orthorhombic scandium lead tantalum oxide ScPb2TaO6 (space group No. 38)
functional: DFT (PBE)
lowest zone-centre optic mode frequency (negative when imaginary): 43.75 cm⁻¹

CoAg (space group R-3m), at 6 GPa
functional: DFT (PBE)
average volume per atom: 14.0 Å³ per atom

tetragonal Li4PbSe2I2 (space group No. 123), +3.6% uniaxial strain along [100]
functional: DFT-LDA
calculated band gap: 0.57 eV

rhombohedral Pb4SnSe4Te (space group No. 160), -2.25% biaxial strain in the (0001) plane
functional: rev-vdW-DF2
average volume per atom: 29.3 Å³ per atom

rock-salt KBr (space group Fm-3m), at 2 GPa
functional: rSCAN
m_e*: 0.36 m0
experiment: KBr (Fm-3m) at ambient pressure: electron mass = 0.7 m_e (polaron mass, cyclotron resonance)

Sc2Si3N4O3 (space group P-421m)
functional: DFT (PBE)
average volume per atom: 11.2 Å³ per atom

hexagonal Ge2Sb2Te5 (space group P-3m1), -2% uniaxial strain along [11-20]
functional: r2SCAN meta-GGA
remark: doubtful: the gap is so narrow that the bands may be crossed or inverted
calculated smallest valence-to-conduction band gap at the same k-point: 0.126 eV
experiment: unstrained Ge2Sb2Te5 (hexagonal, P-3m1): optical gap = 0.5 eV

Mg5Cd3S8 (space group P-42m)
functional: PET-MAD-S 1.6 (machine-learned potential)
lowest zone-centre optic mode frequency (negative when imaginary): 55.71 cm⁻¹